Simulation summary

At the r²SCAN level, a neutral Ge-on-Rh antisite (5-fold site) in Rh5Ge7 in I4mm (36-atom cell) shows an average outward displacement of the defect's nearest neighbors of 0.202 angstrom and a largest displacement magnitude among host-lattice atoms of 0.274 angstrom.
At the GGA-PBEsol level, Be2HgZnS4(010) in Cm (5.5 Å thick) shows a surface energy of 0.4 J/m².